DFT results

[AM05] L12 Pt3Sn (space group Pm-3m): density of states within about 0.4 eV of the Fermi energy = 0.343 states/eV per atom
[r²SCAN] La2Pt3GaSi4 (space group P-4m2): a = 4.281 Å, c-axis lattice parameter = 10.03 Å
[r²SCAN+D3(BJ)] Fr2MoCl6 (space group Fm-3m, No. 225), neutral vacancy on the Cl sublattice (V_Cl), 36 atoms/cell (remark: doubtful: the cells may differ in a second way, such as a distortion that only some of them made, so their differences needn't come from the stated change): density of states within about 0.4 eV of the Fermi energy = 0.335 states/eV per atom
[N12-SX] ordered ReS1.5Se0.5 (space group P-1, No. 2): average electron effective mass = 0.57 m_e
[WC] ordered Ni3Cu2Al0.5Ga0.5 (space group C2/m, No. 12): density of states within about 0.4 eV of the Fermi energy = 0.501 states/eV per atom
[r²SCAN+rVV10] ZnTe (zinc telluride) (space group P6422, No. 181), Zn-site Ge (Ge_Zn), 1 in every 12 substituted: computed maximum bandgap in the neighbourhood of the Fermi energy = 0.910 eV, computed E_LUMO − E_HOMO = 0.910 eV [expt.: undoped ZnTe (cubic, F-43m): band gap 2.28 eV (300 K, direct)]
[revTPSS] ScNi2Sb (space group Fm-3m, No. 225), Sb-site Ga (Ga_Sb), 1 in every 8 substituted (remark: doubtful: it includes the strain energy of another functional's geometry): energy of substitution = 0.0 eV
[LDA] BaGaAlTe4 (space group P4/nbm), (100) surface, 8.4 Å film (remark: doubtful: it includes the strain energy of another functional's geometry): E_surf = 0.3 J m-2
[r²SCAN] Sr2Bi2O2Se3 (space group C2/m), (010) surface, 4.1 Å film: IP = 5.3 eV
[HSE06+D3] Ca2PbBr6 (space group C2/m, No. 12), two-dimensional crystal, N = 2 layers: computed E_gap = 4.5 eV
[PBEsol] Zr3IrRh2Zn3 (space group P-62m, No. 189), (10-10) facet, film thickness 12.6 Å: E_vac − E_F = 4.0 eV
[r²SCAN] H4MnPO5F (space group P-1, No. 2), neutral vacancy on the H sublattice (V_H) (site 2 of 4), 24 atoms per supercell, pure elements as reference (remark: doubtful: it includes the strain energy of another functional's geometry): E_f = 1.2 eV
[r²SCAN] FeCo2InN (space group P4/mmm), P substituting for N, 1 in 6 (remark: doubtful): energy of substitution = 0.5 eV
[PBEsol] Cu6InSi (space group Pmm2, No. 25), neutral antisite Si on the Cu sublattice (Si_Cu) (site 4 of 4), 32 atoms/cell: density of states within about 0.4 eV of the Fermi energy = 0.258 states/eV per atom
[r²SCAN+rVV10] Pb8Sn4S9BrSe2 (space group Cm, No. 8), dopants far apart (remark: doubtful: it includes the strain energy of another functional's geometry): E_int of the pair (< 0 for attraction) = 0.419 eV
[rVV10] Ni2Al2Se5 (space group P-3m1, No. 164), two-dimensional crystal, N = 2 layers (remark: not the ground state; doubtful): E_vac − E_F = 4.1 eV
[PBEsol] ordered Sn0.2Ge0.8 (space group Cm, No. 8), Sn-site Bi (Bi_Sn) (site 1 of 2), 1 in every 6 substituted: energy of substitution = 0.9 eV
[r²SCAN] Ta2VO6 (space group P-31m, No. 162), neutral native vanadium interstitial, 27 atoms/cell: computed maximum bandgap in the neighbourhood of the Fermi energy = 0.267 eV, computed E_LUMO − E_HOMO = 0.267 eV
[PBEsol] WNbVCrC3 (space group Pm, No. 6): density of states within about 0.4 eV of the Fermi energy = 0.604 states/eV per atom, E_mix (ref. WNbV2C3 and WNbCr2C3, both R3m) = -1.646 meV per atom
[LAK] Na2AgCl3 (space group I4/mmm), (001) surface, 8.3 Å film (remark: doubtful: it includes the strain energy of another functional's geometry): E_surf = 0.2 J m-2
[LDA] Y2CoZn (space group Fm-3m, No. 225), (110) facet, film thickness 4.8 Å (remark: doubtful: it includes the strain energy of another functional's geometry): E_surf = 1.1 J m-2
[PET-OMat-S (machine-learned potential)] tetragonal perovskite lead titanate, Pb-site Si (Si_Pb), 1 in every 8 substituted: energy of substitution = 0.0 eV
[r²SCAN] RhPtPd2Ga2 (space group Pmc21), (110) surface, 10.8 Å film: density of states within about 0.2 eV of the Fermi energy = 0.509 states/eV per atom
[HSE06] CsMoO3 (space group P21/m, No. 11), (110) facet, film thickness 8.0 Å (remark: doubtful: it includes the strain energy of another functional's geometry): E_surf = 0.3 J m-2
[vdW-DF2] In5Ga2AsSb6 (space group Cm, No. 8): computed E_LUMO − E_HOMO = 0.000 eV
[r²SCAN] NbNi2Al3 (space group P4/mmm, No. 123), neutral vacancy on the Nb sublattice (V_Nb), 24 atoms/cell: avg. 1NN radial relaxation around the defect (+ outward, − inward) = -0.041 Å, displacement d_max of the most displaced host atom = 0.065 Å
[MS-PBEl] ordered Hf1.5Ti1.5In (space group Pmm2, No. 25): density of states within about 0.4 eV of the Fermi energy = 0.948 states/eV per atom
[LDA] TaFeSi (space group Pnma, No. 62): density of states within about 0.4 eV of the Fermi energy = 0.734 states/eV per atom
[PBEsol] TaVB3 (space group Cmcm, No. 63), (001) facet, film thickness 7.6 Å: density of states within about 0.2 eV of the Fermi energy = 0.301 states/eV per atom
[PET-MAD-S 1.6 (machine-learned potential)] TiV2N (space group P4/nmm, No. 129), (100) facet, film thickness 7.5 Å: E_surf = 3.0 J m-2
[HSE06] monoclinic Nb6C5 (space group C2/m, No. 12), Nb-site Bi (Bi_Nb) (site 2 of 2), 1 in every 18 substituted: energy of substitution = 7.4 eV
[AM05] SnSTe (space group I41md, No. 109), Te-site As (As_Te), 1 in every 8 substituted: density of states within about 0.4 eV of the Fermi energy = 0.338 states/eV per atom